Simulation summary

LDA (VWN) predicts that CoFe₂Ni in P4/mmm, #123 (-3% biaxial strain in the (110) plane) has a density of states within about 0.2 eV of the Fermi energy of 1.141 states/eV per atom, a ⟨v_F⟩ of 2.414 10⁵ m/s, a spin polarisation of the electronic states near the Fermi level of -68.86 % and a largest single-site spin moment (m_max) of 2.553 μB.
r2SCAN predicts that CrMoTi₂ in P4/mmm, #123 has a density of states within about 0.2 eV of the Fermi energy of 0.907 states/eV per atom, a ⟨v_F⟩ of 3.723 10⁵ m/s, a spin polarisation of the electronic states near the Fermi level of -16.12 % and a largest single-site spin moment (m_max) of 2.824 μB.